Simulation summary

V2ZnBaO7 (P2_1/c, no. 14) by DFT (r2SCAN) → average electron effective mass 6.00 m_e
Ba$_{2}$TiSe$_{5}$ (P2$_{1}$/c, #14) by r2SCAN+rVV10 → average electron effective mass 5.20 m_e
C10H8CoN8O2 (P-1) by r2SCAN+rVV10 → average electron effective mass 3.80 m_e
Ca3Ga2As4 (C2/c) by DFT (r2SCAN) → average electron effective mass 0.48 m_e
BaGaF$_{5}$ (C2/c, #15) by DFT (r2SCAN) → average electron effective mass 0.58 m_e
Ba$_{3}$In$_{2}$Se$_{6}$ (C2/c, #15) by r2SCAN+rVV10 → average electron effective mass 0.27 m_e
Cs4TlMn3Br12 (Im-3m) by r2SCAN+U+rVV10 → average electron effective mass 0.29 m_e
NaCdZn$_{2}$F$_{7}$ (Imma, #74) by DFT (r2SCAN) → average electron effective mass 0.51 m_e
KAgBiCl$_{5}$ (C2/c, #15) by r2SCAN+rVV10 → average electron effective mass 1.10 m_e
BaPuBr$_{6}$ (R$\bar{3}$, #148) by r2SCAN+rVV10 → average electron effective mass 15.00 m_e
PbFCl-type CaHCl (P4/nmm, #129) by DFT (r2SCAN) → average electron effective mass 0.67 m_e
C$_{14}$H$_{18}$N$_{2}$S$_{6}$ (P$\bar{1}$, #2) by r2SCAN+rVV10 → average electron effective mass 5.10 m_e
SrInSe$_{2}$ (P1, #1) by r2SCAN+rVV10 → average electron effective mass 0.30 m_e
NaLiPbCl$_{4}$ (Imma, #74) by r2SCAN+rVV10 → average electron effective mass 0.91 m_e
KSbO$_{3}$ (Fd$\bar{3}$m, #227) by DFT (r2SCAN) → average electron effective mass 0.29 m_e
Li4ZnSeO6 (C2) by DFT (r2SCAN) → average electron effective mass 0.71 m_e
SrSnF$_{6}$ (P312, #149) by DFT (r2SCAN) → average electron effective mass 0.71 m_e
BaSrYNbO$_{6}$ (P222, #16) by DFT (r2SCAN) → average electron effective mass 0.88 m_e
Cs2CdH4 (Pnma) by DFT (r2SCAN) → average electron effective mass 0.69 m_e
Rh$_{3}$TlSnS$_{2}$ (R$\bar{3}$m, #166) by DFT (r2SCAN) → average electron effective mass 0.94 m_e
YPSe$_{4}$ (P2$_{1}$/c, #14) by r2SCAN+rVV10 → average electron effective mass 0.87 m_e
KAsP$_{2}$O$_{8}$ (P$\bar{3}$, #147) by DFT (r2SCAN) → average electron effective mass 1.40 m_e
C$_{3}$H$_{6}$O$_{2}$ (Pnma, #62) by r2SCAN+rVV10 → average electron effective mass 3.30 m_e
Y$_{2}$WO$_{3}$(SeO$_{3}$)$_{3}$ (P$\bar{1}$, #2) by DFT (r2SCAN) → average electron effective mass 8.50 m_e
Ruddlesden–Popper K$_{2}$SrTa$_{2}$O$_{7}$ by DFT (r2SCAN) → average electron effective mass 0.47 m_e
NaCa$_{2}$RhO$_{4}$ (Cmmm, #65) by DFT (r2SCAN) → average electron effective mass 0.85 m_e
SrLaAlS$_{4}$ (P2$_{1}$/m, #11) by DFT (r2SCAN) → average electron effective mass 0.67 m_e
C$_{10}$H$_{5}$ClF$_{2}$N$_{2}$OS (P$\bar{1}$, #2) by r2SCAN+rVV10 → average electron effective mass 6.30 m_e
NaLiAg$_{2}$I$_{4}$ (I$\bar{4}$, #82) by r2SCAN+rVV10 → average electron effective mass 0.31 m_e
C$_{16}$H$_{12}$CdN$_{6}$S$_{4}$ (P2$_{1}$/c, #14) by r2SCAN+rVV10 → average electron effective mass 8.90 m_e
CsLi$_{2}$SbS$_{4}$ (I$\bar{4}$2m, #121) by r2SCAN+rVV10 → average electron effective mass 0.77 m_e
SnF$_{2}$ (Cc, #9) by r2SCAN+rVV10 → average electron effective mass 0.74 m_e